DFT (r2SCAN) run on Si adatom on TiSi₂(001) (C49 structure, Si/Ti termination), unreconstructed (remark: not checked against measurements; this ideal face wouldn't be stable in equilibrium) finished: Vineyard attempt frequency (across [100]) = 88 THz, magnitude of the saddle's imaginary frequency (across [100]) = 2.5 THz
DFT (r2SCAN) run on surface Si vacancy on Si-terminated RuSi(210) (CsCl structure), without reconstruction, thermodynamically most stable termination (remark: not checked against measurements; this ideal face wouldn't be stable in equilibrium) finished: Vineyard attempt frequency (along [001]) = 9.8 THz, magnitude of the saddle's imaginary frequency (along [001]) = 2.7 THz
DFT (r2SCAN) run on the Rh vacancy on Rh/Si-terminated MnP-type RhSi(101), top atoms shifted to the lowest form found in the cut's own cell (remark: not checked against measurements; a lower path may exist) finished: Vineyard attempt frequency (along [010]) = 66 THz, magnitude of the saddle's imaginary frequency (along [010]) = 3.1 THz
DFT (r2SCAN) run on Al adatom on Al/Pt-terminated fluorite PtAl2(110), unreconstructed (remark: not checked against measurements; this ideal face wouldn't be stable in equilibrium) finished: Vineyard attempt frequency (across [-110]) = 34 THz, magnitude of the saddle's imaginary frequency (across [-110]) = 1.2 THz
DFT (r2SCAN) run on dipalladium silicide in P6̄2m, Pd on Si's site paired with one Si vacancy (remark: not checked against measurements; the vibrations may not be converged with the k-points; may not be converged with the cell's size; the crystal distorts easily, so it may depend on the cell; may be far off, as the crystal is nearly unstable) finished: Vineyard attempt frequency (along c) = 7.0 THz
DFT (r2SCAN) run on the Hf vacancy on Hf/Si-terminated FeB-type HfSi(001), ideal cut, lowest-energy termination (remark: not checked against measurements; a lower path may exist; uses lower magnetic states in which it wasn't relaxed; this ideal face wouldn't be stable in equilibrium) finished: Vineyard attempt frequency (across [010]) = 27 THz, magnitude of the saddle's imaginary frequency (across [010]) = 2.1 THz
DFT (r2SCAN) run on the Al vacancy on Al-terminated θ-CuAl2(110), top atoms shifted to the lowest form found in the cut's own cell (remark: not checked against measurements; the path runs obliquely to this direction) finished: Vineyard attempt frequency (along [1-11]) = 5.4 THz, magnitude of the saddle's imaginary frequency (along [1-11]) = 2.0 THz
DFT (r2SCAN) run on Al₃Li(111) surface Al vacancy (L12, Al/Li-terminated), terminating atoms displaced, lowest energy found at the periodicity of the truncated bulk (remark: not checked against measurements; its lowest form is Al vacancy plus Li on Al's site plus Al on Li's site; a lower form of the defect may exist; this form of the face wouldn't be stable in equilibrium) finished: Vineyard attempt frequency (across [10-1]) = 110 THz, magnitude of the saddle's imaginary frequency (across [10-1]) = 2.6 THz
DFT (r2SCAN) run on single Cu vacancy on CuAl(201̄) (C2/m phase, Al/Cu termination), surface atoms displaced to the most stable 1×1 structure found, β = 125° setting (remark: not checked against measurements; a lower path may exist; this form of the face wouldn't be stable in equilibrium) finished: Vineyard attempt frequency (across [0-10]) = 94 THz, magnitude of the saddle's imaginary frequency (across [0-10]) = 3.2 THz
DFT (r2SCAN) run on Si adatom on Ni/Si-terminated fluorite NiSi2(331), without reconstruction, thermodynamically most stable termination (remark: not checked against measurements; this ideal face wouldn't be stable in equilibrium) finished: Vineyard attempt frequency (along [-110]) = 3.5 THz, magnitude of the saddle's imaginary frequency (along [-110]) = 3.7 THz
DFT (r2SCAN) run on surface monovacancy on fcc Ir(100), unreconstructed (remark: not checked against measurements) finished: Vineyard attempt frequency = 58 THz, magnitude of the saddle's imaginary frequency = 0.8 THz
DFT (r2SCAN) run on Al adatom on fcc Al(311), unreconstructed (remark: not checked against measurements; a lower path may exist; no saddle was resolved above the path's highest minimum; the saddle point is unconfirmed) finished: Vineyard attempt frequency (across [0-11]) = 11 THz, magnitude of the saddle's imaginary frequency (across [0-11]) = 2.5 THz